* a-In–Ga–Zn–O with cation ratio In:Ga:Zn = 3:2:1, O atom (bonded to 2 In, 1 Ga and 1 Zn at 2.01 to 2.19 Å), defect-free, quenched sample 5: LAK on r2SCAN geometries (remark: such values missed their lab check; a learned potential made the glass) quadrupole coupling C_Q of ¹⁷O -2.91 MHz
* amorphous Ga-Zn-O with Ga:Zn = 1:5, O atom (bonded to 1 Ga and 3 Zn; 2.64 Å from the defect) at an O vacancy (charge +2; the missing O was bonded to 4 Zn; nearest metals Zn at 2.1 Å, Zn at 2.4 Å, Zn at 2.5 Å, Zn at 2.5 Å and Zn at 3.0 Å): HSE06 on r2SCAN geometries (remark: such values missed their lab check; a learned potential made the glass) quadrupole coupling C_Q of ¹⁷O -0.72 MHz
* amorphous In-Zn-O with In:Zn = 2:1, O atom (bonded to 4 In; 3.72 Å from the defect) at an O vacancy (charge +2; the missing O was bonded to 3 In; nearest metals In at 2.3 Å, In at 2.7 Å, In at 2.8 Å, Zn at 2.9 Å and Zn at 3.0 Å): LAK on r2SCAN geometries (remark: such values missed their lab check; a learned potential made the glass; includes a lasting rearrangement of the glass) quadrupole coupling C_Q of ¹⁷O 2.27 MHz
* amorphous In-Ga-O with In:Ga = 1:5, O atom (bonded to 1 In and 2 Ga at 1.84 to 2.19 Å), defect-free, quenched sample 5: r2SCAN with semicore states (remark: such values missed their lab check; a learned potential made the glass; the sign means little, as η is near 1) quadrupole coupling C_Q of ¹⁷O -5.67 MHz
* amorphous Ga-Zn-O with Ga:Zn = 5:1, O atom (bonded to 2 Ga and 1 Zn; 3.24 Å from the defect) at an O vacancy with one H 2.8 Å away (charge -1; as H on metal; the missing O was bonded to 3 Ga; the metals nearest to the vacant site are Ga at 1.5 Å, Ga at 1.6 Å, Ga at 2.3 Å, Ga at 2.9 Å and Ga at 3.1 Å): HSE06 on r2SCAN geometries (remark: such values missed their lab check; a learned potential made the glass; metals trap two of the electrons) quadrupole coupling C_Q of ¹⁷O 4.70 MHz
* a-In–Ga–Zn–O with cation ratio In:Ga:Zn = 1:1:4, O atom (bonded to 1 Ga and 3 Zn; to 2 Ga and 2 Zn without the defect; 2.33 Å from the defect) at an O vacancy (charge +2; the missing O was bonded to 4 Zn; nearest metals Zn at 1.9 Å, Zn at 2.0 Å, Zn at 2.2 Å, Zn at 2.5 Å and Zn at 3.4 Å): DFT-r2SCAN (remark: such values missed their lab check; a learned potential made the glass; includes a lasting rearrangement of the glass) quadrupole coupling C_Q of ¹⁷O -3.94 MHz, field-gradient asymmetry η 0.60
* amorphous In-Zn-O with In:Zn = 1:3, O atom (bonded to 2 In and 2 Zn; 3.28 Å from the defect) at an O vacancy with one H 4.1 Å away (charge -1; as H on metal; the missing O was bonded to 1 In and 3 Zn; the metals nearest to the vacant site are In at 1.4 Å, Zn at 1.8 Å, Zn at 2.1 Å, Zn at 2.7 Å and Zn at 3.3 Å): HSE06 on r2SCAN geometries (remark: such values missed their lab check; a learned potential made the glass; it may ionize in a larger cell; metals trap two of the electrons, and in HSE06 such forms are almost never as stable as charge +1; the sign means little, as η is near 1) quadrupole coupling C_Q of ¹⁷O 2.56 MHz
* amorphous In-Zn-O with In:Zn = 1:5, O atom (bonded to 1 In and 3 Zn at 1.98 to 2.13 Å) (the lower in coupling of 2 such), defect-free, quenched sample 6: LAK on r2SCAN geometries (remark: such values missed their lab check; a learned potential made the glass; the sign means little, as η is near 1) quadrupole coupling C_Q of ¹⁷O -0.98 MHz